crystal; symmetry; case; theory; remark; minimum carrier injection barrier from GaN at the lowest-energy surface in HSE06 [eV]
TaAlSrO₅(100) surface; No. 15; against: GaN; band alignment (HSE06, as a correction to r2SCAN); -; 1.08
orthorhombic HfSrO₃(001) surface; No. 62; against: GaN; band alignment (HSE06, as a correction to r2SCAN); "from the mean of two faces 1.7 eV apart; about 1.7 eV more on a face of like energy"; -0.50